GGA-PBEsol predicts that Mg4Au3In (space group No. 123) has a density of states within about 0.2 eV of the Fermi level of 0.301 states/eV per atom.

MEAM (force field) gives CrCo7 (space group P4/mmm) an elastic constant C44 of 87.81 GPa, a Poisson's ratio (Hill average) of 0.326, a longitudinal speed of sound in a polycrystal of 5.890 km/s, a transverse speed of sound in a polycrystal of 2.991 km/s and an elastic Debye temperature of 447.8 K.

WC gives Pb2ScBiO6 (space group No. 225) a formation energy of -1.6 eV per atom.

MACE-MPA-0+D3(BJ) (machine-learned potential) predicts that C6H8N2O2 (space group No. 14) (at 8 GPa) has a lowest optical phonon at the zone centre (negative if imaginary) of 83.64 cm⁻¹.